Computed values

formula; symmetry; system; theory; remark; result
AgGa3Al; P63mc; -; GGA-PBEsol; doubtful; density of states within about 0.4 eV of the Fermi level 0.332 states/eV per atom
LaNiRuGe2; I-4m2; -; r2SCAN+rVV10; -; density of states within about 0.4 eV of the Fermi level 0.586 states/eV per atom
Hf2Zn3Ga; Pmm2; Au on the Zn site (next to 2 Ga and 1 Zn), 1 in 18; r²SCAN; -; density of states within about 0.4 eV of the Fermi level 0.426 states/eV per atom
Zr7TiO4; P3m1; -; GGA-PBEsol; -; "density of states within about 0.4 eV of the Fermi level 0.429 states/eV per atom; energy of mixing from Ti2O and Zr2O in the P-3m1 structure 23.87 meV/atom"
Sn2Si3; Cm; Sb on the Sn site (site 1 of 4), 1 in 12; GGA-PBEsol; -; density of states within about 0.4 eV of the Fermi level 0.200 states/eV per atom
SrAgIn; P31m; -; r2SCAN+SOC; -; density of states within about 0.4 eV of the Fermi level 0.554 states/eV per atom
Mo2CoNi3Si6; Pm; -; r²SCAN; -; "density of states within about 0.4 eV of the Fermi level 0.491 states/eV per atom; energy of mixing from MoNi2Si3 and MoCo2Si3 in the R3m structure 11.18 meV/atom"
Ag12Ga3Sn; P4/mmm; Li on the Ga site (site 2 of 2), 1 in 6; r²SCAN; doubtful: the k-mesh, or the interpolation on it, may be too coarse; density of states within about 0.4 eV of the Fermi level 0.322 states/eV per atom
BaSrZnAl; R3m; neutral O interstitial, 28-atom cell; HSE06; -; density of states within about 0.4 eV of the Fermi level 0.740 states/eV per atom
CrMnPd6; P4/mmm; Zn substituting for Mn, 1 in 4; GGA-PBEsol; -; "density of states within about 0.4 eV of the Fermi level 1.132 states/eV per atom; spin polarisation near the Fermi level 35.62 %; net spin moment of the cell 22.05 μB; largest spin moment on one atom 3.900 μB"
InGa3N2Sb2; C2; -; GGA-PBEsol; -; "density of states within about 0.4 eV of the Fermi level 0.168 states/eV per atom; shear modulus (Hill average) 41.01 GPa; Young's modulus (Hill average) 106.7 GPa; Poisson's ratio (Hill average) 0.301"
Zr3AlC2 MAX phase; P63/mmc; Sc substituting for Zr (3-fold site), 16.7% Sc; LDA; -; density of states within about 0.4 eV of the Fermi level 0.408 states/eV per atom
RhNi5In3Sn3; Pmm2; -; optB88-vdW; -; density of states within about 0.4 eV of the Fermi level 0.511 states/eV per atom
WNi4; C2/m; -; SG4; -; density of states within about 0.4 eV of the Fermi level 1.017 states/eV per atom
HfRhPtAl; I-4m2; Sc on the Hf site, 1 in 8; r2SCAN-L; -; density of states within about 0.4 eV of the Fermi level 0.345 states/eV per atom
Hf3MoC2Si2; P3m1; neutral Mo antisite on the Hf site (site 3 of 3), 32-atom cell; HSE12; -; density of states within about 0.4 eV of the Fermi level 0.254 states/eV per atom
Y4C2Te; P21/m; -; HSE06; -; density of states within about 0.4 eV of the Fermi level 0.395 states/eV per atom
Sc2C (discandium carbide); P-3m1; P on the C site, 1 in 9; HSE06; -; density of states within about 0.4 eV of the Fermi level 0.589 states/eV per atom
HfZr6N7; C2/m; neutral Hf antisite on the Zr site (site 3 of 3), 28-atom cell; HSE12s; -; density of states within about 0.4 eV of the Fermi level 0.270 states/eV per atom
Ti3AgCu4; Pmm2; Ni on the Ag site, 1 in 4; HSE06; -; density of states within about 0.4 eV of the Fermi level 0.563 states/eV per atom
orthorhombic CaMoO3; -; Sb on the Ca site, 25% Sb; LDA; -; density of states within about 0.4 eV of the Fermi level 0.480 states/eV per atom
AgCuAl3; I4mm; neutral Ag vacancy, 45-atom cell; GGA-PBEsol; doubtful; density of states within about 0.4 eV of the Fermi level 0.339 states/eV per atom
La5Ge2Sb; Fmmm; -; r2SCAN+rVV10; -; density of states within about 0.4 eV of the Fermi level 1.091 states/eV per atom
Ca6IrAg5; C2/m; -; r²SCAN; -; density of states within about 0.4 eV of the Fermi level 0.545 states/eV per atom